Simulation summary

## Ge(100)-(2×1), with one H on each dimer atom, reaction Ge-H* + Ti(OiPr)4 → Ge-OiPr* + TiH(OiPr)3 (ligand's swap with surface hydrogen), 1.28 nm² cell
rev-vdW-DF2//r²SCAN+rVV10 results
remark: not checked against measurements; crowded by its periodic images
activation energy from the adsorbed state: 1.25 eV
apparent activation energy (TS relative to the separated reactants): 0.53 eV
reverse reaction barrier relative to the adsorbed product state: 0.07 eV